Simulation summary

At the rVV10 level, Rh4Ru [I4/m] shows an electronic density of states near the Fermi level (within about 0.2 eV) of 1.216 states/eV per atom.
At the OFR2 level, Al2TiSr2BaO9 [P-3m1] (remark: doubtful: it includes the strain energy of another functional's geometry) shows a mixing enthalpy with respect to P-3m1 Sr3TiAl2O9 and P-3m1 Ba3TiAl2O9 of 6.985 meV atom⁻¹.
According to r2SCAN meta-GGA, a (001) slab of RuAsTe [P2_1/c] (14.7 Å film) has a surface energy σ of 1.12 J/m².
According to r2SCAN+D3(BJ), ordered GeGaBiSe0.75S0.25 [P3m1] has a mixing enthalpy with respect to P3m1 GeGaBiSe and P3m1 GeGaBiS of -0.684 meV atom⁻¹.
According to r2SCAN meta-GGA, a neutral Ca vacancy (site 1 of 2) in Ca2GeS4 [P21] (28-atom cell, from the pure elements) has a defect formation energy of 6.23 eV.
At the r2SCAN+rVV10 level, a substitutional chlorine impurity at the bromine site (ClBr) in a sheet of CaOBr (1 in 8) shows a ΔE_sub of -0.46 eV.
According to HSE06 hybrid DFT, the (0001) surface of Sc4Co2Cu [R-3m] (7.0 Å film) has a calculated bandgap energy of 0.00 eV.
According to OFR2, neutral antisite sulfur on the ruthenium sublattice (SRu) in Cu3RuS4 [I-42m] (32-atom cell) has an electronic density of states near the Fermi level (within about 0.4 eV) of 0.478 states/eV per atom.
At the MACE-MPA-0+D3(BJ) (machine-learned potential) level, a neutral vacant barium site (VBa) in NbGaBa2O6 [P4/mmm] (30-atom cell, from the pure elements) shows a defect formation energy of 8.35 eV.
At the r2SCAN meta-GGA level, TaW7As8 [Cm] shows an E_form of -0.05 eV per atom.
According to r2SCAN+D3(BJ), a sheet of YHBrI [P6_3mc] (1 layer) has a cleavage energy Ecl of 0.24 J/m².
At the HSE06 hybrid DFT level, a neutral Ge vacancy (site 5 of 8) in SnGe8C [Cm] (30-atom cell, from the pure elements) (remark: doubtful: it includes the strain energy of another functional's geometry) shows a defect formation energy of 0.22 eV.